DFT results

When orthorhombic Y2Al2SnSi [Amm2] is calculated with r2SCAN meta-GGA, the plasma frequency ω_p is 3.94 eV, the rms electron group velocity at E_F is 6.76 ×10⁵ m/s, the ρ_0λ product is 22.8 ×10⁻¹⁶ Ω m², the minimum plasma frequency is 3.16 eV, the ħω_p (max) is 4.48 eV and the electrical resistivity times electron mean free path (ρ·λ) for transport along the best axis is 16.5 ×10⁻¹⁶ Ω m².
When triclinic Y(NH3)Br3 [P-1] is calculated with r²SCAN+rVV10, the average net Bader charge per Y atom is 2.12 e, the average net Bader charge per N atom is -1.26 e, the average net Bader charge per H atom is 0.43 e and the average net Bader charge per Br atom is -0.72 e.
When orthorhombic RaPb(SO4)2 [Pmc21] is calculated with r2SCAN meta-GGA, the average volume per atom is 14.3 Å^3/atom.
When tetragonal YAm4N5 [I4/m] is calculated with r2SCAN meta-GGA, the calculated energy gap E_g in the insulating spin channel is 1.35 eV.
When tetragonal CaCo2GeP [I4mm] is calculated with r²SCAN + spin-orbit coupling, the magnetocrystalline anisotropy constant is 0.16 MJ/m³ and the magnetic anisotropy energy (MAE) is 0.038 meV per magnetic atom.
We ran r2SCAN meta-GGA on the 193Ir Mössbauer spectrum of hexagonal Zr3NiRhIrAl3 [P-6] and found that its chemical isomer shift of Ir relative to iridium metal is 1.97 mm/s.
We ran r2SCAN meta-GGA on orthorhombic ordered Sr0.5Ca0.5Ga2 [Imm2] and found that its σ_abs/V for a small spherical nanoparticle in water at λ = 400–700 nm is 9.4 μm²/μm³ and its σ_abs/V for a small spherical nanoparticle in water at λ = 700–1350 nm is 3.5 μm²/μm³.
We ran r²SCAN+rVV10 shifted to the HSE06 gap on rhombohedral CsAuBr2 [R-3m] and found that its n(E ⊥ c) at 589 nm is 1.55 and its n_c(589 nm) is 1.75.